DFT results

| crystal | symmetry | case | theory | remark | result |
|---|---|---|---|---|---|
| WSi2 | I4/mmm | randomly placed Si vacancies, 12.2 per 100 lattice sites, or 18% of the Si sites, atoms at rest, averaged over directions | LDA + Kubo-Greenwood on PBEsol geometries | not checked against measurements; the host has few or slow carriers, so it may be off severalfold; a cell changed shape, which a film might not allow | residual resistivity ρ_0 184 μΩ cm; residual resistivity per unit defect concentration 15 μΩ cm per % of sites |
| first intermediate species in the mechanism by which OH⁻ splits the Ge–Si linkage of Ge(GeH3)2(OH)–SiH3 (a molecular cluster model of SiGe) in water | - | 3 further explicit waters, etchant at 1 mol/L, associative path; at this point: adduct | ωB97M-V/SMD//B3LYP-D4 | - | Ge-Si Wiberg bond order (bond to the leaving group) 0.96; net atomic charge of the germanium centre from intrinsic atomic orbitals 0.42 e; q_IAO(leaving Si) 0.43 e |
| fluorine substituting for oxygen in amorphous InGaZnO4 generated with a cooling rate of 270 K/ps | - | Fermi level at the conduction band minimum, against ½F2 and ½O2 | HISS | a learned potential made the glass; not checked against measurements; some of its traps are shallow in r2SCAN, and may ionise in a larger cell | formation energy spread (1σ) over sites at charge -1 0.50 eV |
| interstitial H atom at the commensurate interface between the Si-terminated (111) surfaces of NiSi2 and 3C-SiC | - | one solute atom per 1.13 nm², matched at 9:13 surface cells, rotated by 13.9°, SiC strained by 2.9% and 2.9% | r²SCAN | not checked against measurements; an idealized interface, with no sites tried inside the SiC | most negative segregation energy from an interstitial site in bulk NiSi2 (negative if segregation is favoured) -1.35 eV |
| wurtzite ZnO | P63mc | interstitial N, charge +1, spin 1, about Cs symmetry | HSE | such values missed their lab check; not corrected for spin contamination | axial ZFS D_SS from the spin-spin interaction alone 33695 MHz; magnitude of the zero-field splitting parameter E (spin-spin contribution only) 194 MHz |
| diamond-cubic Ge | - | H interstitial (H_{i}) | r²SCAN | - | nearest-neighbour H–Ge distance, charge state +1 1.63 Å; nearest-neighbour H–Ge distance, charge state -1 1.64 Å |
| hydrolytic cleavage of the silicon–carbon bond in Si(OH)3-CH2CH2SiH3 (a molecular model for SiC or SiCO) by liquid water | - | 3 further explicit waters, in pure water, an alternative to the lowest path found, dissociative path | ωB97M-V/C-PCM//B3LYP-D4 | this method missed its lab check | maximum Gibbs energy rise from the reactants or any minimum to a later transition state at 25 °C 219.2 kJ/mol |
| Si2=N• dangling bond near the Si4O5N2/Si(001) interface | - | 4.6 Å into the amorphous Si4O5N2 from interface 2, total charge 0, reaction: N-H → bare N + H on a nearby anion | r²SCAN | one path at one site in one model; only H's modes are counted; not checked against measurements | zero-point energy correction to the forward activation energy, with hydrogen -0.118 eV; forward-barrier shift from zero-point motion with deuterium -0.084 eV; zero-point energy correction to the reverse barrier for hydrogen -0.133 eV; ZPE correction to the reverse activation energy (D) -0.094 eV; ΔZPE of reaction for H 0.015 eV; ZPE correction to the reaction energy (D) 0.010 eV |
| zinc-blende AlP | No. 216 | B interstitial (B_{i}) | DD-RSH-CAM | - | nearest-neighbour B–P distance, charge state +3 1.96 Å; nearest-neighbour B–P distance, charge state +2 2.03 Å; nearest-neighbour B–P distance, charge state +1 1.73 Å; nearest-neighbour B–P distance, charge state 0 2.04 Å; nearest-neighbour B–P distance, charge state -1 1.82 Å |
| oxidative addition RhCl(CO)(g) + SiH2Cl2(g) → RhH(SiHCl2)Cl(CO)(g) | - | - | ωB97M-V//ωB97X-D3(BJ) | this method missed its lab check on transition metals' reaction enthalpies | enthalpy change from reactants to products at 298 K -170.7 kJ/mol; Gibbs free energy of reaction at 100 °C and 1 bar -110.5 kJ/mol; Gibbs free energy of reaction at 200 °C and 1 bar -94.0 kJ/mol; Gibbs free energy of reaction at 300 °C and 1 bar -77.6 kJ/mol; Gibbs free energy of reaction at 400 °C and 1 bar -61.2 kJ/mol |
| gas-phase reaction FeCpI(CO)2 → FeCpI(CO) + CO | - | - | a collision-limit estimate on ωB97M-V//PBE0-D3(BJ) | not checked against measurements; unsure, as CCSD(T) disagrees; a ground state's spin is unsure | upper-limit estimate of log10(k_∞ / s⁻¹) at T = 200 °C 8.9; upper-limit estimate of log10(k_∞ / s⁻¹) at T = 300 °C 10.7; upper-limit estimate of log10(k_∞ / s⁻¹) at T = 400 °C 11.9 |
| intermediate species in the vapor-phase ligand exchange of NbCl5 with AlH3 producing NbHCl4 and AlH2Cl | - | singlet, with both the old and the new bonds | r²SCAN-D4//ωB97X-D3(BJ) | not checked against measurements | enthalpy relative to the separated reactants at 298 K -128.0 kJ/mol |
| gas-phase reaction HfCp2Cl2 + Si(OH)2(OSiH3)2 → Hf(OSi(OH)(OSiH3)2)Cp2Cl + HCl | - | second reactant: a molecular model of a geminal silanol; surface modeled: silica | ωB97X-D3(BJ) | - | d(Hf–O) of the new bond in the first product 1.98 Å; Mayer bond index for the Hf-O bond formed in the first product 0.92; charge on Hf in the first product from Hirshfeld population analysis 0.59 e; H-Cl bond length in the second product (bond formed by the reaction) 1.28 Å; Mayer's bond order for the new hydrogen-chlorine bond in the second-listed product 0.99 |
| dipolar dissociation (DD) channel e⁻ + CHBrI2 → I⁻ + [CHBrI]⁺ + e⁻ (gas phase) | - | - | r²SCAN-D4//ωB97X-D3(BJ) | not checked against measurements | thermochemical threshold at 0 K 6.67 eV |
| the reaction Ir(EtCp)(chd)(g) + 9/4 CH3OH(g) → Ir(s) + 13/2 C2H4(g) + 9/4 CO(g) | - | chd: 1,3-cyclohexadiene | RPBE//rev-vdW-DF2 | this method missed its lab check, putting depositions too far uphill | reaction energy (electronic) 3.11 eV; reaction free energy at 200 °C with each gas at 1 bar -1.86 eV; reaction free energy at 300 °C with each gas at 1 bar -2.78 eV; reaction free energy at 400 °C with each gas at 1 bar -3.69 eV |
| gas-phase dissociation SiMe(SH) → Si(SH) + CH3 | - | - | PBE0-D3(BJ)//ωB97X-D3(BJ) | not checked against measurements | BDE(0 K) 2.99 eV |
| aqueous cleavage of the Si-Si bond of Si(OH)-Si across the dimer of a nine-atom cage cut from Si(100) and capped with H (a cluster model of silicon) by HF | - | 3 further explicit waters, etchant at 1 mol/L, associative path | ωB97M-V/SMD//B3LYP-D4 | this method missed its lab check | maximum Gibbs energy rise from the reactants or any minimum to a later transition state at 25 °C 56.0 kJ/mol; base-10 logarithm of the per-bond Eyring rate in s⁻¹ at 25 °C and an etchant concentration of 1 mol L⁻¹ 3.0; Eyring log(k_2/M⁻¹ s⁻¹) per bond at 25 °C and infinite dilution 3.0 |
| substitutional Ti at the Hf site in an amorphous HfO2 stack between TiN(001) electrodes | - | 2.1 Å from the electrode's outer plane at interface 1, at a site bonded to 1 N + 5 O, 8.6×10¹³ per cm² | GGA-PBEsol | one site in one model; only its sign was checked against measurements | ΔΦ_e, positive for increasing effective work function 0.12 eV |
| amorphous SiO2 with 4.1 OH/nm² | - | band of the N-C stretch of CH3 bonded to N (mixed with the C-C stretch of CH3 bonded to C; the 3rd highest in wavenumber of 3 such; 2 modes per cell) at the reacting site after the step O-H* + Hf(NEtMe)4 → O-Hf(NEtMe)3* + HNEtMe, 1.5 nm² cell | r²SCAN+rVV10 | not checked against measurements; one small patch, and a learned potential made the glass; the product may have lower forms | IR intensity per cell with the field normal to the surface 82 km/mol |
| Si(100)-(2×1), with one H on each dimer atom | - | reaction Si-H* + SiMe3(NHSiMe3) → Si-SiMe3* + SiMe3(NH2) (ligand exchange on a hydrogen-ended surface), 1.18 nm² cell | HSE06-D3(BJ)//r²SCAN+rVV10 | its k-points omit Γ, so the gap may be too wide | calculated thin-slab band gap including surface states before the reaction 2.12 eV; position of the slab's highest filled level on the vacuum scale prior to the reaction step -5.50 eV; E_LUMO − E_vac of the slab before reaction -3.38 eV; calculated thin-slab band gap including surface states at the transition state 2.09 eV; calculated thin-slab band gap including surface states after the reaction and removal of any gaseous product 2.12 eV; energy of the slab's highest occupied state with respect to vacuum after reaction and desorption of any gaseous byproduct -5.22 eV |
| α-Al2O3 | - | substitutional Si impurity at the Al site (Si_{Al}), charge 0, spin 1/2, about C3 symmetry, nucleus: Al with 6 O at 1.80 to 1.98 Å, 3.7 Å from the atom with the most spin, mean of 3 alike | DD-PBE0 on HSE06 geometries | this charge is never the stable one; the isotropic part lacks core polarization | a_iso(²⁷Al) 10.5 MHz; b(²⁷Al) = (A_∥ − A_iso)/2 0.88 MHz |
| a-InGaZnO (In:Ga:Zn = 5:1:3) | - | In atom (bonded to 6 O; 2.53 Å from the defect) (the higher in coupling of 2 such) at interstitial H (charge +1; as a hydroxyl; nearest metals In at 2.5 Å, In at 2.5 Å, In at 3.0 Å, In at 3.0 Å and In at 3.0 Å) | HSE06 on r²SCAN geometries | such values missed their lab check, which had only other elements; a learned potential made the glass | ¹¹⁵In nuclear quadrupole coupling constant (C_Q) -82 MHz |
| hydrolytic Si–N scission by the acid H3O⁺(aq) in a Si(NH2)(OH)2-N(SiH3)2 cluster representing silicon nitride | - | 3 further explicit waters, etchant at 1 mol/L, associative path | ωB97M-V/SMD//B3LYP-D4 | this method missed its lab check | electronic energy of the reactant complex relative to the isolated reactants -86.3 kJ/mol; electronic energy of TS1 (Si–O bond formation) relative to the isolated reactants -71.4 kJ/mol; first-intermediate (adduct) electronic energy relative to the free reactants -88.1 kJ/mol; electronic energy of the second saddle point (H transfer) relative to the separated-reactant asymptote -68.4 kJ/mol; electronic energy change on forming the second intermediate (an adduct) from the isolated reactants -69.5 kJ/mol; ΔE_el of the H-transfer transition state TS3 vs. separated reactants -55.3 kJ/mol |
| a free-standing (001) film of 6 cation layers cut from tetragonal (P42/nmc) Hf0.5Zr0.5O2 | - | indexed on a 3.6 × 3.6 × 5.2 Å cell, Hf and Zr in alternate planes, with 4 H2O taken up on each face per 26 Å² cell | r²SCAN+rVV10 | not checked against measurements; the film left that phase as it relaxed, and what it became depends on the search | average net Bader charge of surface H2O not coordinated to any cation 0.00 e; mean metal–ligand bond length of surface H2O species attached to 1 metal centre 2.30 Å; average Bader charge on surface H2O species coordinated to 1 metal atom 0.00 e |